Be$_8$Fe$_4$Ti (I4/mmm, no. 139) by r2SCAN => energy of formation -0.17 eV per atom
GePt$_2$Ti (I4/mmm, no. 139) by r2SCAN => energy of formation -0.66 eV per atom
N$_4$Nb$_3$ (I4/mmm, no. 139) by r2SCAN => energy of formation -1.15 eV per atom
Se$_4$SiZr (P2$_1$/c, no. 14) by r2SCAN+rVV10 => energy of formation -1.03 eV per atom
Cu4O (Pmmm) by r2SCAN => energy of formation -0.27 eV per atom
MoSc (P4/nmm, no. 129) by r2SCAN => energy of formation 0.02 eV per atom
Co$_3$NiS$_4$ (Pmn2$_1$, no. 31) by r2SCAN+rVV10 => energy of formation -0.44 eV per atom
B$_6$Ru$_8$Ti$_3$ (Pbam, no. 55), treated as non-magnetic by r2SCAN => energy of formation -0.62 eV per atom
Cu$_3$GeO$_5$ (P$\bar{1}$, no. 2) by HSE06 => energy of formation -1.02 eV per atom
O$_5$Sc$_2$Sn (P6$_3$/mmc, no. 194) by r2SCAN+rVV10 => energy of formation -2.90 eV per atom
Ga3SbAs2 (I-4m2) by r2SCAN+rVV10 => energy of formation -0.34 eV per atom
Fr4Sr3CaBi4 (P-42m, No. 111) by r2SCAN+rVV10 => energy of formation -0.88 eV per atom
Bi$_2$CoO$_6$Sn (P2$_1$/c, no. 14) by r2SCAN+U+rVV10 => energy of formation -1.53 eV per atom
IrO$_6$Pt$_2$ (Pnnm, no. 58) by r2SCAN => energy of formation -0.71 eV per atom
Lu$_2$NiO$_5$ (C2/m, no. 12) by r2SCAN+U => energy of formation -2.76 eV per atom
Ba$_2$HNNiPd (Pmmm, no. 47) by r2SCAN => energy of formation -0.54 eV per atom